Calculated properties

| Crystal | System | Functional | Remark | Bond length H-H (at the defect) [Å] |
|---|---|---|---|---|
| C-type scandium(III) oxide | H–H complex (Hᵢ–Hᵢ), charge state 0, C1 symmetry | PBEsol at r2SCAN's lattice | the structure may be metastable in r2SCAN | 0.771 |